| formula | space group | system | functional | remark | result |
|---|---|---|---|---|---|
| LaAg3Au | P2_1/m | - | r²SCAN | - | lowest antisite pair formation energy 0.16 eV |
| In4GeS4 | Pa-3 | - | r2SCAN, without spin-orbit coupling, over all directions | - | CBM effective mass 0.18 m₀ |
| Tm2Si9B36C | Cm | - | r²SCAN | - | density 3.41 g/cm^3; energy above the lowest-energy combination of other phases -40 meV atom⁻¹ |
| MgSn3Br8 | R-3m | - | r2SCAN+rVV10 | - | E_f -0.99 eV/atom |
| Zr2PSe2 | R-3m | - | r2SCAN+D4 | - | density 5.45 g/cm^3; energy above the lowest-energy combination of other phases 6 meV atom⁻¹; DOS at the Fermi level 0.30 per eV per atom |
| Ca2Pt2Ga | C2/c | - | DFT-LDA | - | atomic volume 20.0 Å^3/atom |
| LiHfON | I41md | - | r2SCAN+rVV10 | - | density 8.23 g/cm^3; energy above the lowest-energy combination of other phases 28 meV atom⁻¹; crystal binding energy relative to isolated atoms 6.40 eV/atom |
| Lu24Cu23GeO72 | P-1 | - | r2SCAN+U | the magnetic order is undecided | highest magnetic moment on any atom 0.30 μB; magnetisation μ_0M 0.01 T |
| Ca3CoScO6 | R-3c | - | r²SCAN | - | calculated band gap E_g 2.46 eV |
| Ca2CeO4 | Pbam | - | HSE | - | atomic volume 14.4 Å^3/atom |
| L12 FeNi3 | Pm-3m | (111) surface | r²SCAN | - | surface formation energy 2.26 J/m^2 |
| SrPbO3 | P-1 | (012) surface | r²SCAN | - | VBM depth below vacuum 4.52 eV |
| Nb4WSi3 | I4/mcm | (301) surface | r²SCAN | - | surface formation energy 2.62 J/m^2 |
| LaTh31 | Pm-3m | - | r²SCAN | - | density 11.80 g/cm^3; energy above the lowest-energy combination of other phases 7 meV atom⁻¹; crystal binding energy relative to isolated atoms 5.86 eV/atom; DOS at the Fermi level 1.16 per eV per atom |
| NbMoB | Cmcm | (111) surface | r²SCAN | - | surface formation energy 3.03 J/m^2 |
| SrGa2Te4 | Cccm | neutral vacancy on the Te sublattice (V(Te)) | r2SCAN+rVV10 | - | vacancy-induced Δμ_tot 0.00 μB |